DFT results

Pb3S2Br2 (R-3m)
functional: r²SCAN+rVV10
crystallographic density D_x: 6.73 g cm⁻³

spinel LiTi2O4 (Fd-3m)
functional: r2SCAN
enthalpy of formation: -3.1 eV/atom

SrP4O11 (C2)
functional: r2SCAN
enthalpy of formation: -2.4 eV/atom

SrMnCl4 (I4_1/a), compare: mixture
functional: LDA against the same mixture
energy above the competing phase assemblage in the local-density approximation: 19 meV atom⁻¹